Simulation summary

compound	system	functional	remark	electronic reaction energy [eV]	reaction free energy with each gas at 1 bar (200 °C) [eV]	reaction free energy with each gas at 1 bar (300 °C) [eV]	reaction free energy with each gas at 1 bar (400 °C) [eV]
reaction Hf(N(CH3)2)4(g) + 9/2 (CH3)3CNH2(g) → HfN(s) + CH3C(CH2)CH3(g) + 4 CH3NCH2(g) + 7/2 HCN(g) + 21/2 CH4(g)	-	r²SCAN+rVV10//rev-vdW-DF2	this method missed its lab check, putting depositions too far uphill	7.47	-3.40	-5.36	-7.30
the reaction Ti(N(CH3)2)4(g) + SiH3N(CH3)2(g) → TiSi(s) + HN(CH3)2(g) + 4 CH3NCH2(g) + 3 H2(g)	-	optB88-vdW//rev-vdW-DF2	this method missed its lab check, putting depositions too far uphill	5.45	0.94	0.14	-0.67
reaction 2 Ta(CH3)3Cl2(g) + 13/4 [AlH(CH3)2]2(g) → Ta2Al(s) + 3/2 Al(CH3)3(g) + 4 Al(CH3)2Cl(g) + 13/2 CH4(g)	-	r²SCAN+rVV10//rev-vdW-DF2	this method missed its lab check, putting depositions too far uphill	-5.34	-9.18	-10.03	-10.86
conversion of 5 gaseous MoI4, 3 gaseous SiHCl3 and 3 gaseous H2 into solid Mo5Si3, 10 gaseous I2 and 9 gaseous HCl	-	r²SCAN+rVV10//rev-vdW-DF2	this method missed its lab check, putting depositions too far uphill	11.50	7.05	6.17	5.31
reaction Cu(hfac)2(g) + 2 AlH3(N(CH3)3)(g) → Cu(s) + 2 AlH2(hfac)(g) + 2 N(CH3)3(g) + H2(g)	hfac: hexafluoroacetylacetonate	rev-vdW-DF2	this method missed its lab check, putting depositions too far uphill	-2.94	-4.45	-4.73	-5.02
reaction 3 HfCl4(g) + 9/2 (CH3)2NNH2(g) → Hf3N4(s) + 9/2 CH3NCH2(g) + 12 HCl(g) + 1/2 NH3(g)	-	rev-vdW-DF2	this method missed its lab check, putting depositions too far uphill	6.75	-0.86	-2.11	-3.38
reaction Ir(hfac)(CO)2(g) + 1/4 CH3OH(g) → Ir(s) + Hhfac(g) + 9/4 CO(g)	Hhfac: hexafluoroacetylacetone (enol), hfac: hexafluoroacetylacetonate	optB88-vdW//rev-vdW-DF2	this method missed its lab check, putting depositions too far uphill	1.57	-0.05	-0.35	-0.65
the reaction Co(Me-amd)2(g) + 2 SiH2I2(g) → CoSi2(s) + 2 C2H2(g) + 4 HCN(g) + 7 H2(g) + 2 I2(g)	Me-amd: N,N'-dimethylacetamidinate	RPBE//rev-vdW-DF2	this method missed its lab check, putting depositions too far uphill	10.97	1.86	0.30	-1.27
the reaction TiF4(g) + 4 SiH3CH3(g) → TiSi2(s) + 2 SiF2(g) + 4 H2(g) + 4 CH4(g)	-	rev-vdW-DF2	this method missed its lab check, putting depositions too far uphill	0.46	-2.21	-2.75	-3.30
the reaction NiCp2(g) + 5 N2H4(g) → Ni(s) + 10 HCN(g) + 10 H2(g)	-	optB88-vdW//rev-vdW-DF2	this method missed its lab check, putting depositions too far uphill	8.69	-3.55	-5.51	-7.51
reaction Hf(N(CH3)2)3Cp(g) + 1/2 Si2H6(g) → HfSi(s) + 4 C2H4(g) + 3 HCN(g) + 7/2 H2(g)	-	optB88-vdW//rev-vdW-DF2	this method missed its lab check, putting depositions too far uphill	8.08	0.93	-0.36	-1.64
the reaction Cu(hfac)(cod)(g) + 3/2 [Al(N(CH3)2)3]2(g) + 7/2 H2(g) → CuAl2(s) + Al(N(CH3)2)2(hfac)(g) + cod(g) + 7 HN(CH3)2(g)	cod: 1,5-cyclooctadiene, hfac: hexafluoroacetylacetonate	r²SCAN+rVV10//rev-vdW-DF2	this method missed its lab check, putting depositions too far uphill	2.23	-0.49	-1.15	-1.78